When Sc<sub>4</sub>O<sub>4</sub>(OH)<sub>3</sub>F (space group Pm) is calculated with r2SCAN meta-GGA, the energy of formation is -3.04 eV per atom.